Calculated properties

Calculations on Ca2ScNi3As4 (P-4m2) with DFT (r2SCAN) yield an E$_f$ of -0.9 eV/atom.
With r2SCAN+rVV10, we obtain for C$_8$H$_6$O$_5$Zn (#29) an E$_f$ of -0.6 eV/atom.
Calculations on AcAlOsO$_6$ (#149) with DFT (r2SCAN) yield an E$_f$ of -2.5 eV/atom.
Calculations on SrIn$_3$Bi$_3$ (#11) with r2SCAN+rVV10 yield an E$_f$ of -0.2 eV/atom.
Calculations on NiAsSe (P21/c) with DFT (r2SCAN) yield an E$_f$ of -0.3 eV/atom.
Calculations on ScRuRhSi (#216) with DFT (r2SCAN) yield an E$_f$ of -0.9 eV/atom.
With DFT (r2SCAN), we obtain for RhPtP (#54) an E$_f$ of -0.6 eV/atom.
With DFT (r2SCAN), we obtain for LaFe$_4$Si$_4$ (#87) an E$_f$ of -0.3 eV/atom.